Task: estimate the AK13 result for CsRb3Ca2H8 (#38) (remark: doubtful).
Answer: average electron effective mass 1.44 m_e